formula	space group	system	method	remark	result
rhombohedral PtSn₃S₇Te	R3m, No. 160	-	vdW-DF-C09	doubtful	electron band mass 0.72 mₑ
hexagonal MoMgN₂	P6₃/mmc, No. 194	uniaxially strained by +1% along [112̄0]	DFT (LDA)	-	calculated direct gap Eg,dir 1.542 eV
orthorhombic GaAgNi₄	Cmmm, No. 65	-	DFT (PBEsol)	-	lowest zone-center optical phonon frequency (negative if imaginary) 124.8 1/cm
tetragonal Zn₃FeLu₄	P4/mmm, No. 123	-	r2SCAN+rVV10	-	average volume per atom 19.4 Å³/atom
K2Zr2O5	C2/m	-	DFT (r2SCAN)	-	calculated direct gap Eg,dir 4.324 eV
hexagonal Al₂InC	P6₃/mmc, No. 194	at p = 6 GPa	OFR2	-	average volume per atom 14.0 Å³/atom
In4C2SSe	I-4	-	SOGGA	-	θD from elastic constants 297.8 K
tetragonal Zn₃AuPdNi	I4/mmm, No. 139	-1.5% biaxial strain parallel to (110)	PET-OMAD-S (machine-learned potential)	-	E_strain 3.516 meV atom⁻¹; mean in-plane normal stress in the tension-positive convention -2.616 GPa
rhombohedral FeRu₂LaO₆	R3, No. 146	+2.4% (0001) biaxial strain, out-of-plane dimension fixed	DFT (PBEsol)	doubtful: the cell isn't fully relaxed	density of states within about 0.2 eV of the Fermi energy 0.619 states/eV per atom; spin polarization P close to the Fermi level 53.39 %; highest spin magnetic moment among all atomic sites 3.658 μ_B; E_strain 18.85 meV atom⁻¹; mean in-plane normal stress in the tension-positive convention 10.48 GPa
monoclinic VSeS	Pm, No. 6	collinear AFM, moments changing sign from one (010) plane to the next	rev-vdW-DF2	-	calculated energy band gap 0.00 eV
tetragonal WZn₂MgN₄	I4̄2m, No. 121	-	MS-B86bl	-	orientationally averaged effective hole mass (harmonic average) 0.841 mₑ
C5FeSe5	C2/c	-	r2SCAN0	-	calculated direct gap Eg,dir 3.281 eV